* Y3InN4 (R-3m, #166): LDA (remark: doubtful: it includes the strain energy of another functional's geometry) ΔH_f -1.82 eV per atom
* KEuNi2As2 (P-3m1, #164): PBEsol ΔH_f -0.58 eV per atom
* 3R-MoSSe (R3m): SCAN (remark: doubtful: it includes the strain energy of another functional's geometry) ΔH_f -0.81 eV per atom
* GaAlAsSb (R3m): PBEsol ΔH_f -0.21 eV per atom
* MoReTe4, sheet: PBE ΔH_f -0.06 eV per atom
* InGaN2 (P3m1, #156): PET-OMat-S (machine-learned potential) ΔH_f -0.17 eV per atom
* AgNiF4 (Cmmm, #65): r²SCAN (remark: doubtful: it includes the strain energy of another functional's geometry) ΔH_f -1.75 eV per atom
* MnFeNi6 (P4/mmm, #123): LDA (remark: doubtful: it includes the strain energy of another functional's geometry) ΔH_f -0.05 eV per atom
* BaCaYAsO6 (F-43m, #216): PW91 (remark: doubtful: it includes the strain energy of another functional's geometry) ΔH_f -2.68 eV per atom
* Pb2CaCl6 (I4/mmm): LDA ΔH_f -1.59 eV per atom
* In2SbAs (Pmm2, #25): PBE ΔH_f -0.17 eV per atom
* SbNbBi2Br2 (P-6m2, #187): MS2 (remark: doubtful: it includes the strain energy of another functional's geometry) ΔH_f -0.04 eV per atom
* In2NP (P-6m2, #187): MACE-MPA-0+D3(BJ) (machine-learned potential) ΔH_f 0.54 eV per atom
* In2B3N4P (R3m, #160): LDA (remark: doubtful: it includes the strain energy of another functional's geometry) ΔH_f -0.43 eV per atom
* MgAl4SnN6 (Cm, #8): PBEsol ΔH_f -1.15 eV per atom
* Ga2PAs (P3m1, #156): PBE ΔH_f -0.36 eV per atom
* rutile WO2 (P42/mnm): r²SCAN ΔH_f -2.02 eV per atom [lab value: WO2 (P21/c): formation enthalpy = -570 kJ/mol (298 K)]
* GeSi7 (P-43m, #215): WC (remark: doubtful: it includes the strain energy of another functional's geometry) ΔH_f 0.01 eV per atom
* HfZrNi6 (P-6m2, #187): PBEsol ΔH_f -0.52 eV per atom
* TiInN2 (P4/mmm, #123): LDA ΔH_f -0.77 eV per atom
* BiSbS3 (R3m, #160): PET-MAD-S 1.6+D3(BJ) (machine-learned potential) ΔH_f -0.41 eV per atom
* TaNbN2 (P3m1): PET-OMat-S (machine-learned potential) ΔH_f -0.75 eV per atom
* HfTiN2 (P-6m2): SevenNet-0 (machine-learned potential) ΔH_f -1.72 eV per atom
* Mn2Fe5 (R-3m, #166): r²SCAN (remark: doubtful: it includes the strain energy of another functional's geometry) ΔH_f 0.70 eV per atom
* K2ZrWO6 (P4/mmm, #123): PBEsol ΔH_f -2.51 eV per atom
* Mg4ZnO5 (Immm, #71): PBE+D3 ΔH_f -2.54 eV per atom
* NbRh (Pmma, #51): r²SCAN ΔH_f -0.43 eV per atom
* LiInSn2O6 (Pmm2, #25): MACE-MPA-0+D3(BJ) (machine-learned potential) ΔH_f -1.71 eV per atom
* Pb4Ge2Se4TeS (Amm2, #38): PBEsol ΔH_f -0.34 eV per atom
* Ge3Sb5 (P4mm): PBEsol (remark: doubtful: it includes the strain energy of another functional's geometry) ΔH_f 0.14 eV per atom
* RuCoSi4 (R-3m, #166): PBEsol ΔH_f -0.44 eV per atom
* HfZrCN (P2/m, #10), P2/m site ordering, fraction of unlike pairs = 25%: PW91 (remark: doubtful: it includes the strain energy of another functional's geometry) ΔH_f -1.44 eV per atom